Simulation summary

gas-phase reaction Ge(hmds)2 + H2O → Ge(hmds)(OH) + SiMe3(NHSiMe3), hmds: bis(trimethylsilyl)amido
functional: r2SCAN-D4//PBE0-D3(BJ)
remark: not checked against measurements
reaction enthalpy change, ΔH_rxn (298 K): -51.3 kJ mol⁻¹

V8N (P42/mnm), r2SCAN structure
functional: HSE06 + Boltzmann transport with a constant mean free path
remark: the same calculation in r2SCAN missed its lab check; so anisotropic that a polycrystal's value can lie far from the mean
ordinary Hall coefficient R_0 at 295 K in a weak field parallel to a (negative for electron-like carriers): 1.87 ×10⁻¹⁰ m³/C
ordinary part of the weak-field Hall coefficient at 295 K for H//c (R_H < 0 if electron-like): 1.40 ×10⁻¹⁰ m³/C
direction-averaged ordinary low-field Hall coefficient R_H at 295 K (negative for electrons): 1.71 ×10⁻¹⁰ m³/C

initially bare bixbyite In2O3(111), after replacing 10.1 O per nm² by S, in-plane supercell area: 1.78 nm2
functional: r2SCAN+rVV10
remark: a rebuilt layer, which a real surface needn't reach
number of severed backbonds in the slab cell: 1

zinc-blende GaAs, Na substituting for Ga (Na_{Ga}), charge state -2, free-carrier scattering neglected
functional: HSE06 (partly with r2SCAN force constants) + T-matrix and Boltzmann transport
remark: the same calculation in r2SCAN missed its lab check on dopants that give free carriers; the defect's scattering is probably a little low
lattice thermal conductivity κ_L (300 K, 1e17 defects/cm³): 46.0 W/(m·K)
lattice thermal conductivity at room temperature for a defect concentration of 1 × 10¹⁸ cm⁻³: 44.4 W/(m·K)
lattice thermal conductivity at room temperature for a defect concentration of 1 × 10¹⁹ cm⁻³: 36.6 W/(m·K)
k_ph (300 K, defect conc. 1e20 cm⁻³): 20.8 W/(m·K)
phonon heat conductivity for 1 × 10²¹ defects per cubic centimeter at room temperature: 7.35 W/(m·K)